[BEEF-vdW on rescaled rev-vdW-DF2 geometries] atomic N overlayer on Mo(100), N coverage of 5.0 atoms/nm² (remark: the same calculation in rev-vdW-DF2 missed its lab check on pure metals): per-N average adsorption energy relative to gaseous NH3 minus 3/2 gaseous H2, negative if exothermic = -1.48 eV